DFT results

Crystal & Space group & Case & Functional & Remark & (S²σ/τ)_max at T = 300 K [×10¹⁰ W/(m K² s)] & (S²σ/τ)_max at T = 600 K [×10¹⁰ W/(m K² s)] & (S²σ/τ)_max at T = 900 K [×10¹⁰ W/(m K² s)] \\
\hline
triclinic Nb₃O₂₄Y₁₁ & P1 & free holes & r²SCAN+SOC & The holes are so heavy that they may hop rather than move in bands, which the calculation assumes & 5.9 & 6.0 & 5.7 \\
tetragonal CuFSeSn & P4/nmm & free holes & HSE06+SOC & - & 28 & 64 & 91 \\